Calculated properties

Within HSE06 on r2SCAN geometries, Si dopant on the As sublattice at the Ga-core Lomer dislocation (pure edge) in gallium arsenide (F-43m) (Burgers vector 1/2⟨110⟩, line along ⟨110⟩, glide plane (001), core structure: 5/7 ring, one defect per 16.0 Å of line) (remark: not checked against measurements; includes the potential of a charged line, which depends on the cell; the crystal between the cell's cores is strongly sheared) is found to have a charge transition level ε(+1/-1) at the dislocation core, relative to the bulk VBM of 0.37 eV.
Within r2SCAN, As substituting for N at a c-type threading screw dislocation (TSD) in aluminum nitride (P6<sub>3</sub>mc) (Burgers vector [0001], line along [0001], lowest core structure found, one defect per 10.0 Å of line) (remark: not checked against measurements) is found to have a charge transition level ε(+2/0) at the dislocation core, relative to the bulk VBM of 1.70 eV, a +2/+1 charge-state transition energy in the bulk crystal, away from the dislocation, referenced to the bulk valence band edge of 0.06 eV and a +1/0 charge-state transition energy in the bulk crystal, away from the dislocation, referenced to the bulk valence band edge of 0.73 eV.